a threefold-coordinated Si with two Si and one O neighbours and a dangling bond, near the SiO2/Si(001) interface (model 3) (0.7 Å into the Si from interface 2, total charge 0, reaction: Si-H + HF → Si-F + H2) was studied in DFT-HSE06 (remark: one path at one site in one model; an end point may not be fully relaxed; the products have a lower arrangement; not checked against measurements), where its ΔE of the final state (reference: passivated site alone at q = 0 and free HF) equals 0.08 eV.